DFT results

Compound  Symmetry  Method  Result
LiAg2  P-3m1  r2SCAN+rVV10  volumetric mass density 7.59 g cm⁻³; energy above the convex hull of competing phases 40 meV per atom; crystal binding energy relative to isolated atoms 2.72 eV/atom; density of states at the Fermi energy 0.28 per eV per atom
Au1 O4 Sb1  Cmmm, orthorhombic  r2SCAN+rVV10 with independent particles and HSE06's gap  ion-clamped dielectric constant within the independent-particle approximation (IPA) 4.52; variation of the optical absorption onset with polarisation 0.48 eV; photovoltaic efficiency limit for an absorber thickness of 500 nm 4.1 %; absorption coefficient at 589 nm 0.00 per μm